{"formula": "Na2NbF7", "sg": "C2/c", "xc": "r²SCAN", "electron effective mass along a direction 12° from [100] [m0]": 33, "electron effective mass me* along the b direction [m0]": 40}
{"formula": "InCrUO6", "sg": "P-31c", "xc": "r2SCAN+U", "effective electron mass in the c direction [m0]": 35}